Simulation summary

[r²SCAN] Ni4Sn12Y [Im-3] (remark: metallic, and in good metals electrons carry most of the heat): Pugh's ductility index (B/G) = 2.80, speed of longitudinal sound waves = 3.97 km/s, transverse wave speed cT = 1.95 km/s, Debye-averaged speed of sound = 2.19 km/s, Debye temp. = 231 K, glass limit of κ_lat = 0.55 W/m·K
[r²SCAN] fergusonite HoNbO4: Pugh's ductility index (B/G) = 2.42, speed of longitudinal sound waves = 5.79 km/s, transverse wave speed cT = 2.99 km/s, Debye-averaged speed of sound = 3.35 km/s, Debye temp. = 434 K, glass limit of κ_lat = 1.2 W/m·K
[r²SCAN] BaF6Zn [R-3m]: Pugh's ductility index (B/G) = 2.54, speed of longitudinal sound waves = 4.25 km/s, transverse wave speed cT = 2.16 km/s, Debye-averaged speed of sound = 2.42 km/s, Debye temp. = 299 K, glass limit of κ_lat = 0.82 W/m·K
[r²SCAN+rVV10] Sr2ScAlSe5 [Cmc21]: Pugh's ductility index (B/G) = 1.76, speed of longitudinal sound waves = 4.23 km/s, transverse wave speed cT = 2.41 km/s, Debye-averaged speed of sound = 2.68 km/s, Debye temp. = 270 K, glass limit of κ_lat = 0.58 W/m·K
[r²SCAN] AlGa2Pd4Y [R-3m] (remark: metallic, and in good metals electrons carry most of the heat): Pugh's ductility index (B/G) = 2.66, speed of longitudinal sound waves = 4.63 km/s, transverse wave speed cT = 2.32 km/s, Debye-averaged speed of sound = 2.60 km/s, Debye temp. = 303 K, glass limit of κ_lat = 0.79 W/m·K
[r²SCAN+rVV10] Sc2GeTe4 [C2/m]: Pugh's ductility index (B/G) = 1.72, speed of longitudinal sound waves = 3.75 km/s, transverse wave speed cT = 2.15 km/s, Debye-averaged speed of sound = 2.39 km/s, Debye temp. = 230 K, glass limit of κ_lat = 0.47 W/m·K
[r²SCAN] O9Rb2Ti4 [C2/m]: Pugh's ductility index (B/G) = 2.04, speed of longitudinal sound waves = 5.58 km/s, transverse wave speed cT = 3.03 km/s, Debye-averaged speed of sound = 3.39 km/s, Debye temp. = 418 K, glass limit of κ_lat = 1.1 W/m·K
[r²SCAN+rVV10] C6H16F4N2Si [P21]: Pugh's ductility index (B/G) = 2.08, speed of longitudinal sound waves = 3.92 km/s, transverse wave speed cT = 2.12 km/s, Debye-averaged speed of sound = 2.37 km/s, Debye temp. = 355 K, glass limit of κ_lat = 1.2 W/m·K
[r²SCAN] As6Ca4Ir7 [Im-3m] (remark: metallic, and in good metals electrons carry most of the heat): Pugh's ductility index (B/G) = 1.89, speed of longitudinal sound waves = 4.71 km/s, transverse wave speed cT = 2.62 km/s, Debye-averaged speed of sound = 2.92 km/s, Debye temp. = 337 K, glass limit of κ_lat = 0.83 W/m·K
[r²SCAN+rVV10] Y4SnBi3 [Pm-3m] (remark: metallic, and in good metals electrons carry most of the heat): Pugh's ductility index (B/G) = 1.97, speed of longitudinal sound waves = 3.69 km/s, transverse wave speed cT = 2.03 km/s, Debye-averaged speed of sound = 2.26 km/s, Debye temp. = 215 K, glass limit of κ_lat = 0.44 W/m·K
[r²SCAN] YB [Pnma] (remark: metallic, and in good metals electrons carry most of the heat): Pugh's ductility index (B/G) = 1.64, speed of longitudinal sound waves = 5.82 km/s, transverse wave speed cT = 3.38 km/s, Debye-averaged speed of sound = 3.75 km/s, Debye temp. = 424 K, glass limit of κ_lat = 1.0 W/m·K
[r²SCAN+rVV10] BiK3Se3 [P213]: Pugh's ductility index (B/G) = 1.68, speed of longitudinal sound waves = 2.69 km/s, transverse wave speed cT = 1.55 km/s, Debye-averaged speed of sound = 1.72 km/s, Debye temp. = 161 K, glass limit of κ_lat = 0.32 W/m·K
[r²SCAN+rVV10] ScInSnF6 [P3m1]: Pugh's ductility index (B/G) = 1.66, speed of longitudinal sound waves = 3.01 km/s, transverse wave speed cT = 1.74 km/s, Debye-averaged speed of sound = 1.93 km/s, Debye temp. = 225 K, glass limit of κ_lat = 0.56 W/m·K
[r²SCAN+U] Cr3Mn3O8 [C2/m]: Pugh's ductility index (B/G) = 2.95, speed of longitudinal sound waves = 7.30 km/s, transverse wave speed cT = 3.53 km/s, Debye-averaged speed of sound = 3.96 km/s, Debye temp. = 533 K, glass limit of κ_lat = 1.6 W/m·K
[r²SCAN+rVV10] vacancy-ordered double perovskite I6PdRb2: Pugh's ductility index (B/G) = 2.40, speed of longitudinal sound waves = 2.27 km/s, transverse wave speed cT = 1.18 km/s, Debye-averaged speed of sound = 1.32 km/s, Debye temp. = 116 K, glass limit of κ_lat = 0.23 W/m·K
[r²SCAN] Ba5Ge3 [P4/ncc] (remark: metallic, and in good metals electrons carry most of the heat): Pugh's ductility index (B/G) = 1.73, speed of longitudinal sound waves = 3.03 km/s, transverse wave speed cT = 1.73 km/s, Debye-averaged speed of sound = 1.92 km/s, Debye temp. = 170 K, glass limit of κ_lat = 0.32 W/m·K
[r²SCAN+rVV10] Ba6IrAu [C2/m] (remark: metallic, and in good metals electrons carry most of the heat): Pugh's ductility index (B/G) = 1.64, speed of longitudinal sound waves = 2.12 km/s, transverse wave speed cT = 1.23 km/s, Debye-averaged speed of sound = 1.36 km/s, Debye temp. = 110 K, glass limit of κ_lat = 0.19 W/m·K
[r²SCAN] As2Pd8Sb [C2/m] (remark: metallic, and in good metals electrons carry most of the heat): Pugh's ductility index (B/G) = 4.57, speed of longitudinal sound waves = 4.23 km/s, transverse wave speed cT = 1.74 km/s, Debye-averaged speed of sound = 1.97 km/s, Debye temp. = 233 K, glass limit of κ_lat = 0.68 W/m·K
[r²SCAN+U] Fe7MnO32P8 [Pm]: Pugh's ductility index (B/G) = 1.15, speed of longitudinal sound waves = 5.96 km/s, transverse wave speed cT = 3.78 km/s, Debye-averaged speed of sound = 4.16 km/s, Debye temp. = 549 K, glass limit of κ_lat = 1.5 W/m·K
[r²SCAN] CRu2Si2Sr2 [C2/m] (remark: metallic, and in good metals electrons carry most of the heat): Pugh's ductility index (B/G) = 1.54, speed of longitudinal sound waves = 4.99 km/s, transverse wave speed cT = 2.94 km/s, Debye-averaged speed of sound = 3.26 km/s, Debye temp. = 358 K, glass limit of κ_lat = 0.82 W/m·K
[r²SCAN] La3Sc2 [R-3m] (remark: metallic, and in good metals electrons carry most of the heat): Pugh's ductility index (B/G) = 1.52, speed of longitudinal sound waves = 3.30 km/s, transverse wave speed cT = 1.95 km/s, Debye-averaged speed of sound = 2.16 km/s, Debye temp. = 203 K, glass limit of κ_lat = 0.40 W/m·K
[r²SCAN] Ni4PdPt3 [P4mm] (remark: metallic, and in good metals electrons carry most of the heat): Pugh's ductility index (B/G) = 2.42, speed of longitudinal sound waves = 4.86 km/s, transverse wave speed cT = 2.51 km/s, Debye-averaged speed of sound = 2.81 km/s, Debye temp. = 355 K, glass limit of κ_lat = 0.99 W/m·K
[r²SCAN] AgAuCd2 [Fm-3m] (remark: metallic, and in good metals electrons carry most of the heat): Pugh's ductility index (B/G) = 5.55, speed of longitudinal sound waves = 3.23 km/s, transverse wave speed cT = 1.23 km/s, Debye-averaged speed of sound = 1.40 km/s, Debye temp. = 157 K, glass limit of κ_lat = 0.45 W/m·K
[r²SCAN] Ca2O6SrTe [P21/c]: Pugh's ductility index (B/G) = 1.79, speed of longitudinal sound waves = 6.34 km/s, transverse wave speed cT = 3.59 km/s, Debye-averaged speed of sound = 3.99 km/s, Debye temp. = 495 K, glass limit of κ_lat = 1.3 W/m·K
[r²SCAN+rVV10] SrHPO3·H2O [P21/c]: Pugh's ductility index (B/G) = 3.97, speed of longitudinal sound waves = 4.43 km/s, transverse wave speed cT = 1.92 km/s, Debye-averaged speed of sound = 2.17 km/s, Debye temp. = 289 K, glass limit of κ_lat = 0.92 W/m·K
[r²SCAN] IrS2 [Pnma]: Pugh's ductility index (B/G) = 1.68, speed of longitudinal sound waves = 5.41 km/s, transverse wave speed cT = 3.12 km/s, Debye-averaged speed of sound = 3.46 km/s, Debye temp. = 402 K, glass limit of κ_lat = 0.99 W/m·K
[r²SCAN] Cu5Si [Cm] (remark: metallic, and in good metals electrons carry most of the heat): Pugh's ductility index (B/G) = 3.09, speed of longitudinal sound waves = 5.30 km/s, transverse wave speed cT = 2.52 km/s, Debye-averaged speed of sound = 2.84 km/s, Debye temp. = 373 K, glass limit of κ_lat = 1.1 W/m·K
[r²SCAN] Pd4P [I41/a] (remark: metallic, and in good metals electrons carry most of the heat): Pugh's ductility index (B/G) = 4.38, speed of longitudinal sound waves = 4.59 km/s, transverse wave speed cT = 1.92 km/s, Debye-averaged speed of sound = 2.17 km/s, Debye temp. = 263 K, glass limit of κ_lat = 0.78 W/m·K; vs experiment: Pd4P (amorphous): longitudinal speed of sound = 4.3 km/s (ultrasonic), transverse speed of sound = 1.63 km/s (ultrasonic)
[r²SCAN] In9Zr2 [P-3m1] (remark: metallic, and in good metals electrons carry most of the heat): Pugh's ductility index (B/G) = 2.37, speed of longitudinal sound waves = 3.58 km/s, transverse wave speed cT = 1.86 km/s, Debye-averaged speed of sound = 2.08 km/s, Debye temp. = 214 K, glass limit of κ_lat = 0.49 W/m·K
[r²SCAN+rVV10] SSi3Te3Y8 [R-3m] (remark: metallic, and in good metals electrons carry most of the heat): Pugh's ductility index (B/G) = 1.55, speed of longitudinal sound waves = 5.00 km/s, transverse wave speed cT = 2.95 km/s, Debye-averaged speed of sound = 3.27 km/s, Debye temp. = 321 K, glass limit of κ_lat = 0.66 W/m·K
[r²SCAN] Mo4PdV5 [P4/mmm] (remark: metallic, and in good metals electrons carry most of the heat): Pugh's ductility index (B/G) = 3.26, speed of longitudinal sound waves = 6.00 km/s, transverse wave speed cT = 2.80 km/s, Debye-averaged speed of sound = 3.15 km/s, Debye temp. = 386 K, glass limit of κ_lat = 1.1 W/m·K
[r²SCAN] CaGaZn [C2/m] (remark: metallic, and in good metals electrons carry most of the heat): Pugh's ductility index (B/G) = 1.35, speed of longitudinal sound waves = 4.83 km/s, transverse wave speed cT = 2.95 km/s, Debye-averaged speed of sound = 3.25 km/s, Debye temp. = 353 K, glass limit of κ_lat = 0.79 W/m·K